Calculated properties

With transition-state theory on r²SCAN-D4//PBE0-D3(BJ), we obtain for the gas-phase reaction GaCl2(StBu) → GaCl2(SH) + Me2C=CH2 (remark: not checked against measurements) a log10 of the high-pressure rate constant in s⁻¹ (200 °C) of -5.0, a log10 of the high-pressure rate constant in s⁻¹ (300 °C) of -1.6 and a log10 of the high-pressure rate constant in s⁻¹ (400 °C) of 0.8.
Calculations on the gas-phase reaction Cd(OEt)2 → Cd(OH)(OEt) + C2H4 with transition-state theory on ωB97M(2)//PBE0-D3(BJ) (remark: not checked against measurements) yield a log10 of the high-pressure rate constant in s⁻¹ (200 °C) of -13.4, a log10 of the high-pressure rate constant in s⁻¹ (300 °C) of -8.6 and a log10 of the high-pressure rate constant in s⁻¹ (400 °C) of -5.2.